crystal & space group & case & method & remark & result \\
\hline
SrNi2P2 & I4/mmm & (001) surface, no spin & r2SCAN & - & work function φ 1.49 eV \\
Y2CF2 & P63mc & - & r2SCAN & - & crystallographic density Dx 5.11 g/cm³; signed distance to the hull of all other phases (positive above) 26 meV per atom; energy of cohesion 6.20 eV/atom \\
(01-18)-oriented Si6O9N2 surface & No. 167 & - & r2SCAN+rVV10 & - & ionization potential (IP) 6.05 eV \\
Cs3AlBi2 & No. 71 & - & r2SCAN+rVV10 & - & average volume per atom 50.9 A^3/atom \\
Sm2Hg2W3O12(SO4) & P1 & - & the Bethe-Salpeter equation (on r2SCAN's bands) & - & lowest singlet exciton binding energy from the Bethe–Salpeter equation 1.098 eV; splitting between the lowest singlet and the lowest bright exciton 136 meV; energy of the first non-dark singlet exciton relative to the lowest singlet 0.000 meV; exciton singlet–triplet splitting 624.1 meV \\
Nb8CuCd & P4mm & spin-orbit: if heavy & r2SCAN & - & logarithmic moment ω_log of the Eliashberg spectral function at the r2SCAN level, after any spin-orbit correction 13.6 meV; clean-limit London penetration depth (r2SCAN, with any spin-orbit correction) 50 nm; ξ_clean 45 nm; spread of the SC gap Δ(k) over the FS (r2SCAN, incl. any SOC correction) 42 %; r2SCAN λ⟨ω²⟩ with spin-orbit correction where applied 261 meV² \\
CsHgGaTe3 & No. 15 & - & r2SCAN & - & average volume per atom 39.0 A^3/atom \\
Li3MgPt4Te4 & P-43m & - & r2SCAN+rVV10, for the best-conducting or the mean polarisation & above a zero of ε1 at 1.95 eV that is too damped to count & lowest plasmon excitation energy (polarization-averaged or polarized along the best-conducting direction) 15.06 eV \\
Ag2CuAsS4 & No. 121 & - & HSE06 & - & calculated minimum direct energy gap 1.29 eV; calculated Eg^SOC 1.27 eV; crystallographic density Dx 4.68 g/cm³; signed distance to the hull of all other phases (positive above) 39 meV per atom \\
Y3Zn2Al2Si4P & No. 160 & - & r2SCAN & - & crystallographic density Dx 4.05 g/cm³; signed distance to the hull of all other phases (positive above) 25 meV per atom; energy of cohesion 4.37 eV/atom; Fermi-level density of states 0.16 per eV per atom \\
ZnAs2 & No. 92 & temperature: 300 & Boltzmann equation in PET-MAD, on a structure that the potential relaxed and DFT didn't & - & coherence fraction κC/κL at 300 K (MLIP, BTE) 1.75 %; proportion of heat-carrying phonon scattering due to 4-phonon interactions at 300 K (Peierls-Boltzmann equation, machine-learning force field) 6.4 %; phonon MFP at 50% of cumulative κL at 300 K from the Boltzmann transport equation with an MLIP 221.3 nm; κ_lat (a axis, 300 K, MLIP-BTE) 11.18 W m⁻¹ K⁻¹; lattice contribution to the thermal conductivity along b at 300 K (Boltzmann transport, ML interatomic potential) 11.18 W m⁻¹ K⁻¹; c-axis lattice thermal conductivity at 300 K from the Boltzmann transport equation with a machine-learned potential 8.53 W m⁻¹ K⁻¹ \\
(11-20)-oriented w-BN surface & No. 186 & - & r2SCAN+rVV10 & - & specific surface energy 2.72 J/m² \\
TiNiP & No. 62 & - & r2SCAN & - & r2SCAN resistivity of a square wire of width 8 nm at 300 K 76.8 uOhm cm \\
ordered Mg0.5Hg0.5S & No. 115 & - & Boltzmann equation in the hybrid HSE06 & - & off-diagonal share of the lattice thermal conductivity at 300 K in an HSE06 BTE calculation 2.72 %; ratio of maximum to minimum directional lattice thermal conductivity at 300 K from the Boltzmann transport equation with HSE06 1.83; phonon thermal conductivity κph in the direction where it is lowest, from the Boltzmann equation with HSE06 at 300 K 2.26 W m⁻¹ K⁻¹; mean ratio of phonon linewidth to phonon frequency at 300 K from the Boltzmann equation with HSE06 force constants 3.15 %; orientationally averaged κph at T = 300 K from the BTE with HSE06 force constants 3.52 W m⁻¹ K⁻¹; isotropically averaged κph for 50 nm grains at 300 K at the HSE06 level 2.2 W m⁻¹ K⁻¹ \\
ScVIr2Sb2 & No. 122 & - & r2SCAN & - & calculated E_gap 0.73 eV \\
Ti2B2C & No. 63 & - & r2SCAN & - & bulk modulus B 266 GPa \\